Calculated properties

Formula	Case	Method	Remark	ΔE_ads relative to the clean surface (positive = weaker adsorption) [eV]
acac adsorbed on Al-terminated θ-CuAl2(001) precovered with 10.9 Al per nm²	1.83 nm² cell, acac: acetylacetonate	rev-vdW-DF2	this method missed its lab check on clean surfaces; the surface itself rearranges; the layer rearranges into a higher form than its reference, and a lower one may exist; the clean surface's cell may differ in width	0.41
SiH₃Cl on CH₃CH(CH₃)O-covered C54 TiSi₂(111) (Si-terminated, initially 4.4 CH₃CH(CH₃)O/nm²)	surface cell area 1.36 nm²	RPBE//rev-vdW-DF2	the same calculation in rev-vdW-DF2 missed its lab check on clean surfaces; the surface itself rearranges; the layer rearranges into a lower form than its reference; an adsorbed state may be short-lived; a pose with a barely broken bond is lower; the search may have missed a lower arrangement of the layer	-0.05
Si-precovered Mo(110) (10.7 Si per nm²) with adsorbed MoBr₄	surface cell area 1.12 nm²	rev-vdW-DF2	this method missed its lab check on clean surfaces; an adsorbed state may be short-lived; it may split as it lands; the clean surface was searched harder than the layer	3.82
Si₃H₈/acac-covered CoSi₂(111) (Si-terminated, 3.4 acac/nm²)	1.49 nm² cell, acac: acetylacetonate	optB88-vdW//rev-vdW-DF2	the same calculation in rev-vdW-DF2 missed its lab check on clean surfaces; the layer has a lower arrangement that the search missed; the clean surface's cell may differ in width	0.12
Al(CH₃)₂ on the Al-terminated (100) surface of RuAl precovered with 13.0 F/nm²	surface cell area 1.07 nm²	r2SCAN+rVV10//rev-vdW-DF2	the same calculation in rev-vdW-DF2 missed its lab check on clean surfaces; the surface itself rearranges; it binds differently on the clean surface	-2.02
CH₃O on Ru(101̄5) in the presence of preadsorbed EtCp (1.8 ligands/nm²)	surface cell area 1.69 nm²	rev-vdW-DF2	this method missed its lab check on clean surfaces; the clean surface's cell may differ in width	0.09
SiH₂I₂ coadsorbed with a pre-existing acetylacetonate adlayer (2.6 acac per nm²) on a Co/Si-terminated CoSi(100) slab	1.56 nm² cell, acac: acetylacetonate	RPBE//rev-vdW-DF2	the same calculation in rev-vdW-DF2 missed its lab check on clean surfaces; it may split as it lands; an adsorbate has partly split; an adsorbed state may be short-lived; the clean surface's cell may differ in width	1.41
MoCl₄ on Si-terminated tetragonal MoSi₂(112) in the presence of preadsorbed iodine (5.6 × 10¹⁴ atoms/cm²)	surface cell area 1.24 nm²	rev-vdW-DF2	this method missed its lab check on clean surfaces; the surface itself rearranges; the layer rearranges into a higher form than its reference, and a lower one may exist; it may split as it lands; the search may have missed a lower arrangement of the layer	2.00
CH₃O on Rh(211) in the presence of preadsorbed EtCp (1.7 ligands/nm²)	surface cell area 1.78 nm²	optB88-vdW//rev-vdW-DF2	the same calculation in rev-vdW-DF2 missed its lab check on clean surfaces; the clean surface's cell may differ in width	-0.01
SiH₂I₂ on the Ni/Si-terminated (111) surface of NiSi at an initial CO coverage of 8.6 nm⁻²	surface cell area 1.16 nm²	optB88-vdW//rev-vdW-DF2	the same calculation in rev-vdW-DF2 missed its lab check on clean surfaces; the surface itself rearranges; it may split as it lands; an adsorbed state may be short-lived; the clean surface was searched harder than the layer; it binds differently on the clean surface	0.13
SiH3CH3 adsorbed on Si-terminated NbSi2(10-12) precovered with 9.1 Cl per nm²	1.53 nm² cell	rev-vdW-DF2	this method missed its lab check on clean surfaces; the surface itself rearranges; an adsorbed state may be short-lived; the layer has a lower arrangement that the search missed; the search may have missed a lower arrangement of the layer; may include a further rebuilding of the surface; it binds differently on the clean surface	0.49
NH₃(ad) on an Ir(211) slab preloaded with 1.6 acac ligands per nm²	1.82 nm² cell, acac: acetylacetonate	r2SCAN+rVV10//rev-vdW-DF2	the same calculation in rev-vdW-DF2 missed its lab check on clean surfaces; the layer rearranges into a lower form than its reference; the search may have missed a lower arrangement of the layer; the clean surface's cell may differ in width	0.01
TaF5 adsorbed on Al-terminated Al3Ta(110) precovered with 17.2 H per nm²	1.4 nm² cell	RPBE//rev-vdW-DF2	the same calculation in rev-vdW-DF2 missed its lab check on clean surfaces; the surface itself rearranges; the search may have missed a lower arrangement of the layer; may include a further rebuilding of the surface; it binds differently on the clean surface	0.26
Al(CH₃)₃ adsorbate on the Al₃Sc(111) slab with mixed Al–Sc termination and a pre-existing Br adlayer of 7.7 atoms/nm²	surface cell area 1.16 nm²	r2SCAN+rVV10//rev-vdW-DF2	the same calculation in rev-vdW-DF2 missed its lab check on clean surfaces; it binds differently on the clean surface	0.66
CH adsorbed on Si-terminated tetragonal WSi2(112) precovered with 4.8 F per nm²	1.24 nm² cell	rev-vdW-DF2	this method missed its lab check on clean surfaces; the surface itself rearranges	0.06
Si₂H₆ on Si-precovered (11.8 nm⁻²), Si-terminated TaSi₂(101̄2)	surface cell area 1.53 nm²	rev-vdW-DF2	this method missed its lab check on clean surfaces; an adsorbate has partly split; it may split as it lands; it binds differently on the clean surface	0.93
Ni(dmap)2 adsorbed on Al/Ni-terminated NiAl(110) precovered with 4.9 C2H5 per nm²	1.64 nm² cell, dmap: 1-dimethylamino-2-propoxide	optB88-vdW//rev-vdW-DF2	the same calculation in rev-vdW-DF2 missed its lab check on clean surfaces; it binds differently on the clean surface	1.23
SiH2Cl2 adsorbed on Si-terminated IrSi(011) (axes b < a < c) precovered with 4.4 PF3 per nm²	1.57 nm² cell	optB88-vdW//rev-vdW-DF2	the same calculation in rev-vdW-DF2 missed its lab check on clean surfaces; an adsorbed state may be short-lived	0.02
Al(CH₃)₂ adsorbate on the CoAl(110) slab with mixed Al–Co termination and a pre-existing Cl adlayer of 6.6 atoms/nm²	surface cell area 0.91 nm²	rev-vdW-DF2	this method missed its lab check on clean surfaces; an adsorbed state may be short-lived; it binds differently on the clean surface	0.08
SiHI₂ on the Ni-terminated (100) surface of δ-Ni₂Si (axes b < a < c) bearing 2.9 CH₂CHCH₂ species per nm²	surface cell area 1.05 nm²	optB88-vdW//rev-vdW-DF2	the same calculation in rev-vdW-DF2 missed its lab check on clean surfaces; the layer rearranges into a higher form than its reference, and a lower one may exist; an adsorbed state may be short-lived	1.00
AlI3 adsorbed on Al/Rh-terminated RhAl(110) precovered with 3.0 CH2CHCH2 per nm²	1.01 nm² cell	rev-vdW-DF2	this method missed its lab check on clean surfaces; an adsorbed state may be short-lived; it may split as it lands	0.71
IrCl(CO)₃ on the Al/Ir-terminated (110) surface of IrAl at an initial CH₃ coverage of 5.9 nm⁻²	surface cell area 1.02 nm²	rev-vdW-DF2	this method missed its lab check on clean surfaces; an adsorbed state may be short-lived; it may split as it lands	0.43